Calculated properties

At the LDA level, triclinic W6LuLa3O24 (P1) (remark: doubtful: it includes the strain energy of another functional's geometry) shows an alloy formation enthalpy from the C2/c parent compounds La2W3O12 and Lu2W3O12 of 7.162 meV per atom.